PBEsol run on RbAsO₂ (rubidium metaarsenite) (space group Pbcm) finished: ΔHf = -1.5 eV/atom